Calculated properties

When YTe₂ (space group #129) is calculated with r2SCAN+rVV10, the magnetization M is 0.00 μB/atom.